DFT results

[PBEsol + transition-state theory with r²SCAN vibrations] moly disilicide in I4/mmm, tetragonal, Mo-rich by 0.2 at.% (remark: the same calculation in r2SCAN missed its lab check on diffusion in compounds; may not be converged with the cell's size; a lower path may exist): Arrhenius activation energy at 300 °C of the net-transport (not tracer) diffusivity of Si (in the basal plane) = 1.30 eV, log10 of the net-transport (not tracer) diffusivity of Si in cm²/s at 100 °C (in the basal plane) = -21.5, log10 of the net-transport (not tracer) diffusivity of Si in cm²/s at 300 °C (in the basal plane) = -15.5, log10 of the net-transport (not tracer) diffusivity of Si in cm²/s at 400 °C (in the basal plane) = -13.8